First-principles data

A (0001) slab of IrMn$_{3}$ (with a thickness of about 8 Å) was studied in PW91, where its D(E) averaged from about 0.2 eV below to about 0.2 eV above E$_{F}$ equals 1.207 states/eV per atom.